Ba2SnTe3 in P-3m1, (11-20) surface, 11.9 Å film by DFT-PBEsol -> electron affinity 2.8 eV
orthorhombic Nb2Rh3Ni3 in No. 47, neutral rhodium-on-nickel antisite (Rh_Ni) (next to 4 Nb, 4 Ni and 4 Rh), 32-atom cell by r2SCAN+rVV10 -> density of states within about 0.4 eV of the Fermi level 0.612 states/eV per atom